Computed values

Crystal & Space group & Method & Result \\
\hline
RbNaTcCl₆ & P-31c, No. 163 & r2SCAN+rVV10 & net spin moment 0.00 μB per atom \\
KNpF₆ & R-3m, No. 166 & r2SCAN+U & nearest-neighbour Np–F distance 2.07 angstrom; nearest-neighbour K–F distance 2.64 angstrom \\